the gas-phase dissociative ionization e⁻ + Mo(CO)2(NO) → Mo(CO)(NO) + CO⁺ + 2 e⁻ was studied in PBE0-D3(BJ)//ωB97X-D3(BJ) (remark: not checked against measurements; a ground state's spin is unsure), where its thermochemical threshold energy at 0 K equals 15.79 eV.
Within r²SCAN-D4//ωB97X-D3(BJ), the gas-phase dissociative ionization e⁻ + FeCp(SiH3)(CO) → FeCp(SiH3)⁺ (rearranged) + CO + 2 e⁻ (remark: not checked against measurements) is found to have a thermochemical threshold energy at 0 K of 8.90 eV.